compound & symmetry & case & functional & remark & result \\
\hline
O-transfer step from adsorbed WOBr2 to the W(110) surface, WOBr2* → WBr2* + O* & - & - & RPBE//rev-vdW-DF2 & - & reaction barrier measured from the adsorbed reactant 0.17 eV \\
4H-SiC & P63mc & interstitial Fe, net spin 0 μB at charge +2 and 1 μB at charge +1, in a metastable form at charge +1 & DD-r2SCAN & a lower electronic state was found & mass-weighted lattice relaxation ΔQ between the +2 and +1 charge states 0.85 amu^½ Å; ΔR_max between charge states +2 and +1 0.07 Å \\
zinc blende AlN with Gd on 25% of the cation sites & - & stress-free, one quasi-random Al36Gd12N48 cell & DFT-r2SCAN & not checked against measurements & energy relative to the wurtzite phase 108.6 meV per formula unit \\
electron-attachment-induced cleavage of vapor-phase SnCl3 into neutral SnCl2 and the atomic chlorine anion & - & - & B2GP-PLYP-D3(BJ)//ωB97X-D3(BJ) & not checked against measurements & thermochemical threshold at 0 K -1.77 eV \\
the reaction CH2CHCO* → CHCHCO* + H* on Co(0001) & - & - & rev-vdW-DF2 & this method missed its lab check & reaction barrier measured from the adsorbed reactant 0.41 eV \\
NHNH_ad → 2 NH_ad on Mo(110) & - & - & optB88-vdW//rev-vdW-DF2 & the same calculation in rev-vdW-DF2 missed its lab check & reaction barrier measured from the adsorbed reactant 0.20 eV; E_a,app (from the gas-phase reactant) -3.47 eV \\
oxygen-deficient Al-doped rutile TiO2 (2 Ti-site Al and 1 O vacancy in 16 f.u.) & - & lowest arrangement found, (101) film strained 50% of the way to the lattice of IrO2, space group Cm & r2SCAN+rVV10 & not checked against measurements; the rutile cell can't hold a distortion that may lower it; functionals give different space groups; for one orientation of the dopants & effective coordination number of Ti 5.6; max. Ti displacement from ideal site 0.39 Å; max. O displacement from ideal site 0.18 Å \\
isolated neutral Cl–Ar atom pair & - & Φ = V/V_C, with V_C the bare-nucleus Coulomb repulsion, lowest electronic state found & scalar-relativistic r2SCAN & not checked against measurements & screening function at an interatomic distance of 0.45 Å 0.100; screening function at an interatomic distance of 0.5 Å 0.0842; screening function at an interatomic distance of 0.6 Å 0.0620; screening function at an interatomic distance of 0.7 Å 0.0477; screening function at an interatomic distance of 0.8 Å 0.0369; screening function at an interatomic distance of 0.9 Å 0.0272 \\
Ruddlesden-Popper-type Sr4Ti3O10 & - & (001) film at -2% biaxial strain, space group Cmce, the ideal Ruddlesden-Popper cell's axes a ≤ b, single domain at 0 K and fixed strain & DFT (LDA) & the same calculation in r2SCAN+rVV10 missed its lab check & average total (electronic + ionic) dielectric constant 64.5; static dielectric constant perpendicular to the film 45.7; static dielectric constant along a 74.0; static dielectric tensor component ε_bb 74.0; static dielectric constant along c 45.7 \\
freestanding Hf0.5Zr0.5O2 membrane with (001) faces and 6 cation layers, derived from the polar oIII polymorph (Pca2_1) & - & polar axis c, Hf and Zr in alternate planes, at +1.5% biaxial strain, bare, faces named by its polarization as cut & PBEsol on r2SCAN+rVV10 geometries & not checked against measurements; the film left that phase as it relaxed, and what it became depends on the search & slab excess energy over the equally strained bulk, divided by the combined area of both faces 1.441 J/m2; energy relative to the unstrained bulk monoclinic (P21/c) phase 487.9 meV per cation; E_vac(P+ face) − E_vac(P− face) 0.00 eV \\
the gas-phase dissociative electron attachment e⁻ + BHCl2 → BCl2 + H⁻ & - & - & ωB97M-V//ωB97X-D3(BJ) & not checked against measurements & thermochemical threshold at 0 K 3.75 eV \\
HF-mediated W–O bond scission in the WO3 model cluster WO2(OH)-OWO2OH in water & - & 3 additional explicit H₂O, etchant at 1 mol L⁻¹, path starting with binding of the new group at the metal center & r2SCAN-D4/SMD//B3LYP-D4 & this method missed its lab check; includes the metal's uptake of water; the metal may hold too few waters; forms with a further bridge, which can be much lower, were left out & complexation free energy at 25 °C (reactant complex minus separated reactants) -24.0 kJ mol⁻¹; intermediate free energy referenced to the free reactants (bond not yet broken, entering group other than water bonded to the metal, 25 °C) -53.8 kJ mol⁻¹; ΔG of TS2 vs. separated reactants (W–O cleavage, 25 °C) -14.2 kJ mol⁻¹; Gibbs free energy of the product complex relative to the separated reactants at 25 °C -17.9 kJ mol⁻¹ \\
pristine Si(001)(2×1) & - & band of the C-H stretch of CH bonded to three Si (one mode per cell) at the reacting site after the step PH3(g) → PH2* + H* (at the two atoms of one dimer (bare Si and bare C)), A_cell = 2.4 nm² & r2SCAN+rVV10 & the product may have lower forms & harmonic frequency 3007 cm^-1; anharmonic vibrational frequency in the Morse approximation 2873 cm^-1; ν̃_harm with H replaced by ²H 2206 cm^-1 \\
dissociation of SiI3N(C(CH3)(NCH(CH3)2))(CH(CH3)2)* into iPr-amd* and SiI3* on Si-terminated NiSi2(111) & - & iPr-amd: N,N'-diisopropylacetamidinate & r2SCAN+rVV10//rev-vdW-DF2 & not checked against measurements; a lower, chelated state may have been missed & energy change of the surface reaction, each species adsorbed on its own -1.95 eV \\
intermediate in the aqueous cleavage of the Ga-P bond of Ga(OH)2(H2O)-PH2 (a cluster model of GaP) by acid hydrolysis with H3O⁺ & - & 4 further explicit waters, etchant at 1 mol/L, hydrolysis; at this point: with the bond whole and no new group other than water on the metal & B3LYP-D4/C-PCM & - & length of the Ga–P bond to the leaving group 2.400 Å \\
the aqueous cleavage of the Si-Ge bond of SiH(GeH3)(OH)-GeH3 (a cluster model of SiGe) by HF & - & 3 further explicit waters, etchant at 1 mol/L, associative path & ωB97M-V/SMD//B3LYP-D4 & this method missed its lab check; ωB97M-V's barriers for Ge and SiGe are far above those from measured etch rates & gas-phase electronic contribution to ΔG‡ at 25 °C 60.0 kJ mol⁻¹; implicit solvation contribution to the free energy barrier at 25 °C -49.9 kJ mol⁻¹; ZPE contribution to ΔG‡ at 25 °C 4.7 kJ mol⁻¹; thermal correction to ΔH‡ at 25 °C (ZPE not included) 0.7 kJ mol⁻¹; -TΔS term in the Gibbs free energy barrier at 25 °C 49.3 kJ mol⁻¹ \\
gas-phase dissociation IrMe(CO)4⁻ → Ir(CO)4⁻ + CH3 & - & - & ωB97M-V//ωB97X-D3(BJ) & not checked against measurements & dissociation energy at 0 K -0.01 eV \\
LuNiAl2 & Cmcm & r2SCAN structure, axes a < c < b & LAK + Boltzmann transport with a constant mean free path & the same calculation in r2SCAN missed its lab check; so anisotropic that a polycrystal's value can lie far from the mean & n_H(295 K) from the magnitude of the mean Hall coefficient 2.26 ×10²² cm⁻³; Hall mobility per nanometre of carrier mean free path (T = 295 K) 1.66 cm²/Vs \\
aqueous-phase acid hydrolysis by H3O⁺ of the Si–O linkage in aluminum silicate modeled as the cluster Si(OH)3-OAl(OH)2(H2O) & - & 3 additional explicit water molecules, 1 M etchant, associative mechanism & ωB97M-V/SMD//B3LYP-D4 & this method missed its lab check; includes the metal's uptake of water; the metal may hold too few waters; forms with a further bridge, which can be much lower, were left out & electronic energy of the post-reactive complex measured from the reactants at infinite separation -59.5 kJ mol⁻¹ \\
O-site N in amorphous Ga-Zn mixed oxide ([Ga]:[Zn] = 1:1) & - & O site, d(O–Ga) = 1.92, 1.96 Å and d(O–Zn) = 2.00, 2.21 Å in the defect-free cell, E_F = E_CBM, chemical potentials from ½N2 and ½O2 & HISS & a learned potential made the glass; not checked against measurements, and a related check on crystals missed; one site in one model & formation energy at charge +1 7.47 eV; formation energy at charge -1 2.92 eV \\
GaN & P63mc & ordered alloy with Sc on 1 of 2 Ga sites, wurtzite structure, neutral GaScN2 cell of symmetry P3m1, Sc fills whole (0001) planes, in tension along [0001], other stresses relaxed & DFT-r2SCAN & - & volume change at 15% tensile strain 8.0 %; volume change at 17.5% tensile strain 10.1 %; volume change at 18.9% tensile strain 11.3 %; volume change at 20% tensile strain 12.3 %; volume change at 21.2% tensile strain 13.6 %; volume change at 22.5% tensile strain 14.9 % \\
a-InGaZnO4 at a low density of 5.24 g/cm³ & - & O vacancy (charge +1; the missing O was bonded to 1 In, 1 Ga and 1 Zn; nearest metals Ga at 1.5 Å, Zn at 2.0 Å, In at 2.4 Å, Zn at 3.0 Å and In at 3.6 Å) & DFT-r2SCAN & not checked against measurements; a learned potential made the glass; this form is never the stable one in HSE06 & standard deviation of the full EPR spectrum due to In, Ga and H hyperfine splittings 62.0 mT; second-moment width √M_2 of the full In, Ga and H ESR hyperfine envelope omitting the nucleus with the largest share of M_2 14.6 mT; spin-density participation ratio normalised to a cell of about 170 atoms 0.043 \\
an isolated pair of neutral Cd atoms & - & lowest electronic state found & scalar-relativistic r2SCAN & - & HOMO level at 0.8 Å separation -5.68 eV; HOMO level at 0.9 Å separation -6.44 eV; HOMO level at 1 Å separation -5.73 eV; HOMO level at 1.1 Å separation -5.75 eV; HOMO level at 1.2 Å separation -5.06 eV; HOMO level at 1.3 Å separation -4.45 eV \\
gas-phase reaction SiH2(NHtBu)2 → Si(NHtBu)2 + H2 & - & - & CCSD(T)//PBE0-D3(BJ) & the same calculation in ωB97M-V missed its lab check & H_TS − H_reactants at 298 K, single step 293.9 kJ mol⁻¹ \\
Rh (rhodium metal) & - & diffusion of rhodium-site chromium via rhodium vacancies, path: the lowest for long-range travel & RPBE & - & barrier height for migration 1.47 eV \\
amorphous InGaZnO_x (In/Ga/Zn molar ratio 3/1/2) & - & O atom (bonded to 2 In, 1 Ga and 1 Zn at 1.84 to 2.41 Å), no defects, quench #4 & DFT-r2SCAN & such values missed their lab check; a learned potential made the glass & ¹⁷O C_Q 2.07 MHz; quadrupole asymmetry parameter η 0.59 \\
2H-MoS2 & P63/mmc & F on S's site next to N on S's site, 2H polytype, at the measured lattice, charge 0, atom: Mo with 1 N at 1.98 Å, 1 F at 2.27 Å and 4 S at 2.39 to 2.40 Å, 2.0 Å from the defect & r2SCAN ΔSCF & such values missed their lab check, which had only other elements & Mo 3d BE shift vs. pristine crystal 0.34 eV; initial-state Mo 3d binding-energy shift with respect to the pristine crystal 0.35 eV; final-state contribution to the Mo 3d core-level shift relative to the perfect crystal -0.01 eV \\
La3Ni3Zn & Cmcm & r2SCAN-optimized geometry with lattice parameters a < b < c & DFT-HSE06 & - & areal ballistic conductance for transport normal to the (111) plane 0.429 ×10¹⁵ S/m² \\
an isolated pair of neutral He atoms & - & lowest electronic state found & scalar-relativistic r2SCAN & - & HOMO level at 2 Å separation -15.98 eV; HOMO level at 2.2 Å separation -16.19 eV \\
the reaction Al(EtCp)Cl* → Al(EtCp)* + Cl* on Al-terminated RuAl(100) & - & - & harmonic transition-state theory on RPBE//rev-vdW-DF2 & a lower minimum than the products' lies just after the saddle & log10 of the reverse rate coefficient in s⁻¹ per surface site at 300 °C, for unit coverages of the reacting species 11.4 \\
one nitrogen atom introduced into the amorphous Ta36Si14N50 structure & - & zero-point energy omitted, average of the model structures & DFT-r2SCAN & not checked against measurements; a saddle's energy may be too low, if the glass itself settled; a cell of the glass isn't fully settled; exchange with the host's own atoms wasn't searched, and may be easier; for H in metallic glasses such barriers are mostly above the measured ones; a learned potential made the glass & per-atom activation energy of the permeation coefficient with N2 gas as the reference state 1.05 eV \\
Cu2O(100) with a bridging OH density of 5.6 nm⁻², as a model of the native oxide on Cu & - & bis(ethylcyclopentadienyl)ruthenium adsorbed on a full inhibitor layer of aniline (bound by aniline + OH* → C6H6N* + H2O; 4.2 per nm²), 10 Pa gas pressure, 1.43 nm² cell & transition-state theory on rev-vdW-DF2//r2SCAN+rVV10 & not checked against measurements; with estimated vibrations & log10 of the equilibrium fractional coverage by the intact molecule at 250 °C, ignoring reactions -9.3 \\